Au₅Al₃ (space group P4/mmm) by DFT-r2SCAN => Re(ε) at 633 nm -8.2, Im(ε) at 633 nm 20